| compound | case | theory | remark | shortest edge of the pseudocubic cell [Å] | middle edge of the pseudocubic cell [Å] | longest edge of the pseudocubic cell [Å] |
|---|---|---|---|---|---|---|
| monoclinic (P21/c) HfO2 with Y on 3.12% of the cation sites, Gd on 3.12% of the cation sites and compensating vacancies on 1.56% of the O sites | stress-free, one quasi-random Hf30YGdO63 cell | r2SCAN+rVV10 | not checked against measurements | 5.112 | 5.203 | 5.276 |
| tetragonal (P42/nmc) ZrO2 with Mg on 6.25% of the cation sites and compensating vacancies on 3.12% of the O sites | clamped to the polar phase's (111) plane at +2% biaxial strain, in its own lowest orientation, one quasi-random Zr30Mg2O62 cell | r2SCAN meta-GGA | not checked against measurements; the tetragonal cell is distorted, and is tetragonal only on average | 5.122 | 5.128 | 5.228 |
| C-substituted Hf0.5Zr0.5O2 (monoclinic, P21/c) with a C cation fraction of 6.25% | zero pressure, one Hf15Zr15C2O64 SQS | r2SCAN meta-GGA | not checked against measurements | 5.162 | 5.167 | 5.326 |
| La,Si-codoped t-HfO2 (P42/nmc) with 6.25% La and 3.12% Si on the cation sublattice and 1.56% of O sites vacant for charge compensation | zero pressure, one Hf29La2SiO63 SQS | r2SCAN+rVV10 | not checked against measurements; the tetragonal cell is distorted, and is tetragonal only on average | 5.082 | 5.108 | 5.177 |
| non-polar Pbcn phase of HfO2 with 6.25% of the cations replaced by Co and 3.12% of the O sites vacant for charge compensation | zero pressure, one Hf30Co2O62 SQS | r2SCAN+rVV10 | not checked against measurements | 4.899 | 5.205 | 5.693 |
| tetragonal (P42/nmc) ZrO2 with Sn on 3.12% of the cation sites | stress-free, one quasi-random Zr31SnO64 cell | r2SCAN+rVV10 | not checked against measurements | 5.082 | 5.082 | 5.208 |
| m-ZrO2 (P21/c) | pinned to the (101) surface mesh of the polar phase at +3% biaxial strain, own lowest-energy film orientation | DFT-LDA | not checked against measurements | 4.986 | 5.086 | 5.167 |
| tetragonal P42/nmc HfO2 with Tm substituting 12.5% of the cation sites and charge-compensating vacancies on 3.12% of the O sites | zero pressure, one Hf28Tm4O62 SQS | HSE06 hybrid DFT | not checked against measurements; the tetragonal cell is distorted, and is tetragonal only on average; nearer to cubic than to tetragonal | 5.108 | 5.116 | 5.130 |
| polar Pca2₁ ZrO2 containing Al on 6.25% of cation sites together with compensating O-site vacancies on 1.56% of O sites | in-plane cell vectors of the polar phase's (001) plane scaled by 0% biaxial strain, own orientation of lowest energy, one special quasi-random Zr30Al2O63 cell | r2SCAN+rVV10 | not checked against measurements | 5.044 | 5.070 | 5.257 |
| m-Hf0.5Zr0.5O2 (P21/c) | in-plane cell vectors of the polar phase's (001) plane scaled by 0% biaxial strain, own orientation of lowest energy, one special quasi-random Hf16Zr16O64 cell | DFT (PBEsol) | not checked against measurements | 5.034 | 5.242 | 5.276 |
| antipolar orthorhombic (Pbca) Hf0.5Zr0.5O2 doped with 6.25 cat.% Ti | in-plane cell vectors of the polar phase's (001) plane scaled by +2% biaxial strain, own orientation of lowest energy, one special quasi-random Hf15Zr15Ti2O64 cell | r2SCAN meta-GGA | not checked against measurements | 4.926 | 5.131 | 5.370 |
| Ge-doped tetragonal ZrO2 (P42/nmc, 12.5% cation substitution) with dopants sequentially filling adjacent cation planes perpendicular to the a axis of the polar phase | variable-cell relaxation to zero stress, Zr28Ge4O64 supercell | DFT (PBEsol) | not checked against measurements | 5.068 | 5.070 | 5.156 |